Computed values

Q: What does r2SCAN meta-GGA give for Mg4SnZnO6 (C2/m, no. 12)?
A: The harmonic average of the effective mass of holes over crystal directions is 2.083 mₑ.